First-principles data

According to CCSD(T)//ωB97X-D3(BJ), the gas-phase dissociative ionization e⁻ + CH2NHMe → CH2=NH + CH3⁺ + 2 e⁻ (parent molecule: methylaminomethyl radical) (remark: not checked against measurements) has a thermochemical onset at 0 K of 10.57 eV.
According to r2SCAN on r2SCAN+rVV10 geometries, a C atom (in C6H16NSi; bonded to 3 H and C; one of 4 alike) of reacted SiH3(NiPr2) (split into C6H16NSi (on Al and O) and H (on Al)) on Al2O3(0001) (α phase, clean surface) (0.73 nm⁻² coverage) (remark: other products may be lower) has a ground-state q_Bader(C) of -0.01 e, a net Bader charge of the core-ionized carbon atom, core-hole charge included of -1.12 e, a Bader electron gain ΔN of the adsorbate in response to core ionization (overestimates the transferred charge) of 0.09 and a range of initial-state C 1s core-level shifts among like atoms (max − min) of 0.33 eV.
At the r2SCAN+rVV10 level, SF6 adsorption on fluorinated rutile-phase TiO2(110) (5.2 F_t and 5.2 F_br per nm²) (molecularly adsorbed at 0.87 per nm²) (remark: the surface is metastable, as it has a lower form) shows a substrate deformation energy E_def,sub of 0.00 eV, an adsorbate distortion energy of 0.00 eV, an adsorbate-surface interaction energy E_int at the adsorbed geometry of -0.27 eV and a non-local dispersion part of the adsorption energy of -0.21 eV.
According to r2SCAN+rVV10, MoO2Cl2 adsorbed on W (110), bare (1.13 nm² periodic slab model) (remark: the adsorbed molecule has a nearly broken bond) has a molecular E_ads, negative for exothermic adsorption of -5.16 eV.
At the a mean-field microkinetic model on r2SCAN+rVV10//rev-vdW-DF2 (worse than guessing on published processes) level, thermally activated atomic layer deposition of NiSi on (111)-oriented, Ni/Si-terminated NiSi via alternating pulses of Ni(acac)2 (first) and SiH3Cl (second) (doses: 10 Pa for 2 s then 100 Pa for 10 s, with 5 s purges, acac: acetylacetonate) (remark: this model missed its lab check; growth from the precursor alone may be false; the model has no sink for the precursor's carbon, so any that stays limits growth; some by-products' volatility is assumed; saturation is unsure, as dense layers rebuild the surface; no growth of NiSi, with solid C favoured; that may be false, as this functional puts deposition too far uphill) shows a net growth per cycle (GPC) of Ni at 200 °C of 0.00 atoms/nm² and a net growth per cycle (GPC) of Si at 200 °C of 0.00 atoms/nm².
At the HISS + transition-state theory with a kT/h prefactor level, the •C≡Si3 defect near the Al2O3/4H-SiC(0001) interface (1.0 Å into the 4H-SiC from interface 2, the C face, (000-1), of 4H-SiC against Al2O3, total charge 0, reaction: C-H → bare C + H in a nearby bond) (remark: one path at one site in one model; the atom ends bonded to another, not bare; the bonds that change differ from those named; the products have a lower arrangement; the same calculation in HSE06 missed its lab check) shows a decadic logarithm of the ZPVE-corrected rate constant of the reverse reaction in s⁻¹ at 125 °C of -5.6 and a decadic logarithm of the ZPVE-corrected rate constant of the reverse reaction in s⁻¹ at 400 °C of 2.2.
According to scalar-relativistic r2SCAN, a free pair of neutral tin and tellurium atoms (lowest-energy electronic solution found) has a highest occupied molecular orbital (HOMO) energy at r = 0.8 Å of -3.13 eV, a highest occupied molecular orbital (HOMO) energy at r = 0.9 Å of -2.58 eV, a highest occupied molecular orbital (HOMO) energy at r = 1 Å of -2.83 eV, a highest occupied molecular orbital (HOMO) energy at r = 1.1 Å of -3.27 eV, a highest occupied molecular orbital (HOMO) energy at r = 1.2 Å of -3.68 eV and a highest occupied molecular orbital (HOMO) energy at r = 1.3 Å of -4.02 eV.
At the ωB97X-D3(BJ) level, gaseous TaO2F⁻ (doublet, anion of: fluorodioxotantalum) shows a harmonic vibrational frequency of mode 1 of 6 (ascending order) of 135 cm-1, a harmonic vibrational frequency of mode 2 of 6 (ascending order) of 203 cm-1, a harmonic vibrational frequency of mode 3 of 6 (ascending order) of 294 cm-1, a harmonic vibrational frequency of mode 4 of 6 (ascending order) of 574 cm-1, a harmonic vibrational frequency of mode 5 of 6 (ascending order) of 882 cm-1 and a harmonic vibrational frequency of mode 6 of 6 (ascending order) of 950 cm-1.
At the r2SCAN + transition-state theory with a kT/h prefactor level, a Si dangling bond (backed by one Ge, one O and one Si) near the interface of HfO2/SiO2 on Si0.75Ge0.25(001) strained to Si (0.6 Å into the Si0.75Ge0.25 from interface 1, the upper (001) face of Si0.75Ge0.25 against SiO2, total charge 0, reaction: Si-H + NH3 → Si-NH2 + H2) (remark: one path at one site in one model; an end point may not be fully relaxed; not checked against measurements) shows a log10(kf/s⁻¹) with zero-point energy correction at 125 °C of -32.6 and a log10(kf/s⁻¹) with zero-point energy correction at 400 °C of -13.8.
At the RPBE on r2SCAN geometries level, the recoil ejection of H from the surface of initially bare Cu(111), then modified (added H: 4.6 per nm²) (kick along the outward normal to the H atom, which has 3 H-Cu bonds to the surface and is outermost, 0.66 nm² cell at 0 K) (remark: the same calculation in r2SCAN missed its lab check on differences between elements' cohesive energies) shows a frozen-geometry removal energy E_rem of neutral H of 2.37 eV.
At the rev-vdW-DF2 level, the reaction CH3NH2* → CH3* + NH2* on Si-terminated hexagonal MoSi2(10-11) (remark: not checked against measurements) shows a ΔE_rxn (species adsorbed separately) of -1.01 eV.
At the r2SCAN on HSE06 geometries level, As substituting for N in wurtzite aluminum nitride (charge +1, spin 1/2, about C3v symmetry, nucleus: Al with 4 N at 1.88 to 1.90 Å, 3.61 Å from the atom with the most spin, mean of 6 alike) shows a ²⁷Al CQ of -1.89 MHz and an integrated spin magnetization in the atom's Voronoi volume of -0.001 electrons.